First-principles data

compound & case & theory & remark & result \\
\hline
the reaction CH3N* → CH2N* + H* on Ni-terminated δ-Ni2Si(100) (axes b < a < c) & - & r2SCAN+rVV10//rev-vdW-DF2 & the same calculation in rev-vdW-DF2 missed its lab check & Ea from the adsorbed reactant 0.67 eV \\
loss of one H atom from adsorbed CCHCHCHCC to the Mo(321) surface, leaving CCCHCHCC* and H* & - & rev-vdW-DF2 & this method missed its lab check & Ea from the adsorbed reactant 0.95 eV \\
elementary step cyclo[C(CH2CH3)CH2CH2CH2CHCH]* → cyclo[C(CH2CH3)CH2CH2CHCHCH]* + H* on the Ru(10-15) surface & - & optB88-vdW//rev-vdW-DF2 & the same calculation in rev-vdW-DF2 missed its lab check & Ea from the adsorbed reactant 0.41 eV \\
the reaction NbCp(CO)4* → Nb(cyclo[CCHCHCHCH])(CO)4* + H* on Si-terminated NbSi2(10-12) precovered with 15.6 Nb per nm² & 2.05 nm² cell & rev-vdW-DF2 & this method missed its lab check on clean surfaces' barriers; the surface itself rearranges; it may split as it lands; the barrier may be too high, as the path starts above the reactants' lowest state & Ea from the adsorbed reactant 2.07 eV \\
SiF2I* → SiFI* + F* on the Si-terminated tetragonal MoSi2(112) surface & - & r2SCAN+rVV10//rev-vdW-DF2 & the same calculation in rev-vdW-DF2 missed its lab check; only an estimate, as no saddle converged & Ea from the adsorbed reactant 0.33 eV \\
C2H4* ⟶ 2 CH2* on tetragonal WSi2(112) with Si termination & - & RPBE//rev-vdW-DF2 & - & Ea from the adsorbed reactant 1.75 eV; transition-state level on the energy profile, with the gas-phase reactant as zero 0.96 eV \\
reaction SiH4* → SiH3* + H* on Ni/Si-terminated NiSi(111) precovered with 1.3 (Cp) per nm² & 1.54 nm² cell & RPBE//rev-vdW-DF2 & an adsorbed state may be short-lived; the barrier may be too low, as DFT didn't follow the whole path; the reactant is unbound in this method, so this means little & Ea from the adsorbed reactant 0.23 eV \\
loss of one H atom from adsorbed CH3CH(CH3)NC(CH3)NC(CH3)CH3 to the Cu(111) surface, leaving CH3CH(CH3)NC(CH3)NC(CH2)CH3* and H* & - & r2SCAN+rVV10//rev-vdW-DF2 & the same calculation in rev-vdW-DF2 missed its lab check & Ea from the adsorbed reactant 0.70 eV; transition-state level on the energy profile, with the gas-phase reactant as zero -0.83 eV \\
dissociation of CH3NH2* into CH3* and NH2* on Mo/N-terminated β-Mo2N(001) & - & rev-vdW-DF2 & this method missed its lab check & Ea from the adsorbed reactant 2.10 eV; transition-state level on the energy profile, with the gas-phase reactant as zero 0.62 eV \\
the reaction CHCHCO* → CCHCO* + H* on Rh(111) & - & r2SCAN+rVV10//rev-vdW-DF2 & the same calculation in rev-vdW-DF2 missed its lab check; the slab's lower magnetic state isn't used & Ea from the adsorbed reactant 0.50 eV \\
the reaction HN(CH3)2* → N(CH3)2* + H* on Al-terminated RuAl(100) & - & optB88-vdW//rev-vdW-DF2 & the same calculation in rev-vdW-DF2 missed its lab check & Ea from the adsorbed reactant 1.00 eV; transition-state level on the energy profile, with the gas-phase reactant as zero -0.17 eV \\
reaction Ir(CH3C(O)CHC(CH2)O)(acac)2* → Ir(acac)2* + CH3C(O)CHC(CH2)O* on Si-terminated IrSi(011) (axes b < a < c) & acac: acetylacetonate & r2SCAN+rVV10//rev-vdW-DF2 & the same calculation in rev-vdW-DF2 missed its lab check; the barrier may be too low, as DFT didn't follow the whole path; DFT didn't follow the whole path & Ea from the adsorbed reactant 1.29 eV \\